Calculated properties

With DFT-HSE06, we obtain for Li at an interstitial site in HfZrO4 (hafnium zirconium oxide) (P-1) (alloy with an ordered atomic arrangement) (remark: a lower state may be missing; the carriers may be the host's own; this method missed its lab check on levels) a zero phonon line (hole capture at charge 0) of 5.17 eV, a relaxation energy (hole capture at charge 0) of 0.91 eV, an emission peak if radiative (hole capture at charge 0) of 4.26 eV and an emission width at 300 K (hole capture at charge 0) of 0.62 eV.
With DD-RSH-CAM, we obtain for Li on C's site in 3C-SiC (F-43m) (remark: a charge may not be stable) a zero phonon line (hole capture at charge +2) of 1.49 eV, a relaxation energy (hole capture at charge +2) of 0.36 eV, a mean phonon energy (hole capture at charge +2) of 73 meV, a lower bound on the Huang Rhys factor (hole capture at charge +2) of 5.0, a classical barrier to nonradiative capture (hole capture at charge +2) of 0.88 eV and an emission peak if radiative (hole capture at charge +2) of 1.13 eV.
With DFT-HSE06, we obtain for a Cr atom occupying a Zr lattice site in monoclinic ZrO2 (P21/c) (remark: this method missed its lab check on levels) a zero phonon line (electron capture at charge 0) of 3.73 eV, a relaxation energy (electron capture at charge 0) of 1.26 eV, a mean phonon energy (electron capture at charge 0) of 78 meV, a lower bound on the Huang Rhys factor (electron capture at charge 0) of 16.2, a classical barrier to nonradiative capture (electron capture at charge 0) of 1.21 eV and an emission peak if radiative (electron capture at charge 0) of 2.47 eV.
With DD-RSH-CAM, we obtain for Ti at an interstitial site in alpha-Si3N4 (remark: a lower state may be missing; this method missed its lab check on levels) a zero phonon line (hole capture at charge +1) of 4.61 eV, a relaxation energy (hole capture at charge +1) of 0.64 eV, a mean phonon energy (hole capture at charge +1) of 89 meV, a lower bound on the Huang Rhys factor (hole capture at charge +1) of 7.2, a classical barrier to nonradiative capture (hole capture at charge +1) of 6.17 eV and an emission peak if radiative (hole capture at charge +1) of 3.97 eV.
With r2SCAN with HSE06 band edges, we obtain for B at an interstitial site in HfO2 (hafnium oxide) (Pca21) (remark: a lower state may be missing) a zero phonon line (hole capture at charge +1) of 3.79 eV, a relaxation energy (hole capture at charge +1) of 1.51 eV, a mean phonon energy (hole capture at charge +1) of 85 meV, a classical barrier to nonradiative capture (hole capture at charge +1) of 0.87 eV and an emission width at 300 K (hole capture at charge +1) of 0.88 eV.
With r2SCAN with HSE06 band edges, we obtain for interstitial Cl in alpha-AlF3 (R-3c) (remark: a lower state may be missing; the guest may have taken a host atom's site) a zero phonon line (hole capture at charge -1) of 5.43 eV, a relaxation energy (hole capture at charge -1) of 3.17 eV and an emission width at 300 K (hole capture at charge -1) of 1.01 eV.
With r2SCAN with HSE06 band edges, we obtain for a Ni atom occupying a Ga lattice site in β-Ga2O3 (C2/m) (at the 4i position with 6 O nearest neighbours at 2.00 Å on average) (remark: this method missed its lab check on levels) a zero phonon line (hole capture at charge -1) of 2.27 eV, a relaxation energy (hole capture at charge -1) of 0.86 eV, a mean phonon energy (hole capture at charge -1) of 64 meV, a lower bound on the Huang Rhys factor (hole capture at charge -1) of 13.4, a classical barrier to nonradiative capture (hole capture at charge -1) of 0.58 eV and an emission width at 300 K (hole capture at charge -1) of 0.60 eV.
With r2SCAN+rVV10 with HSE06 band edges, we obtain for a Ce atom occupying a B lattice site in h-BN (remark: not checked against measurements) a zero phonon line (electron capture at charge +1) of 2.97 eV, a relaxation energy (electron capture at charge +1) of 0.54 eV, a mean phonon energy (electron capture at charge +1) of 100 meV, a lower bound on the Huang Rhys factor (electron capture at charge +1) of 5.4, a classical barrier to nonradiative capture (electron capture at charge +1) of 2.73 eV and an emission width at 300 K (electron capture at charge +1) of 0.56 eV.
Calculations on Mn at an interstitial site in GeSi3 (P-4m2) (alloy with an ordered atomic arrangement) with r2SCAN with HSE06 band edges (remark: a lower state may be missing; a charge may not be stable; this method missed its lab check on levels) yield a zero phonon line (electron capture at charge +2) of 0.67 eV, a relaxation energy (electron capture at charge +2) of 0.04 eV and an emission width at 300 K (electron capture at charge +2) of 0.11 eV.